Computed values

crystal, space group, system, theory, result, observed
Ga5InN6, R3, -, GGA-PBE, lattice parameter along the a axis 5.682 angstrom; c-axis lattice parameter 15.99 angstrom; ρ_calc 6.100 g/cc; ⟨d_NN⟩ 1.984 angstrom; shortest In–neighbor distance in the first coordination shell 2.144 angstrom; maximum distance from In to its first-shell neighbors 2.147 angstrom, -
W3Ge2Si4, Fmm2, +2.4% uniaxial strain along [010], GGA-PBEsol, lattice parameter along the a axis 4.574 angstrom; unit-cell parameter b 14.08 angstrom; c-axis lattice parameter 7.917 angstrom; ρ_calc 10.54 g/cc; ⟨d_NN⟩ 2.610 angstrom; shortest W–neighbor distance in the first coordination shell 2.615 angstrom, -
ordered Cd0.5Zn0.5O, P3m1, -, GGA-PBE, lattice parameter along the a axis 3.443 angstrom; c-axis lattice parameter 5.702 angstrom; ρ_calc 5.951 g/cc; ⟨d_NN⟩ 2.050 angstrom, -
VTi2HfS8, Pmmm, (100) plane strained biaxially by +2%, GGA-PBE, lattice parameter along the a axis 3.401 angstrom; unit-cell parameter b 8.530 angstrom; c-axis lattice parameter 8.573 angstrom; ρ_calc 3.884 g/cc; ⟨d_NN⟩ 2.395 angstrom; shortest Ti–neighbor distance in the first coordination shell 2.365 angstrom, -
FeNi, R-3m, -, GGA-PBEsol, lattice parameter along the a axis 2.472 angstrom; c-axis lattice parameter 24.51 angstrom; ρ_calc 8.797 g/cc; ⟨d_NN⟩ 2.456 angstrom, "FeNi (tetrataenite, P4/mmm): density = 8.28 g/cm³"
ordered Hf0.5Zr0.5Cl4, P2, -, PBE+D3(BJ), lattice parameter along the a axis 6.191 angstrom; unit-cell parameter b 7.372 angstrom; c-axis lattice parameter 6.307 angstrom; ρ_calc 3.370 g/cc; ⟨d_NN⟩ 2.388 angstrom; β (conventional cell) 108.7 °, -
ordered GaSe0.625S0.375, Cm, (100) plane strained biaxially by -2.4%, r2SCAN+D3(BJ), lattice parameter along the a axis 32.72 angstrom; unit-cell parameter b 3.601 angstrom; c-axis lattice parameter 6.230 angstrom; ρ_calc 4.828 g/cc; ⟨d_NN⟩ 2.361 angstrom; shortest S–neighbor distance in the first coordination shell 2.312 angstrom, -
FeSbS2Te2, P-6m2, -, GGA-PBEsol, lattice parameter along the a axis 3.228 angstrom; c-axis lattice parameter 14.27 angstrom; ρ_calc 6.409 g/cc; ⟨d_NN⟩ 2.753 angstrom, -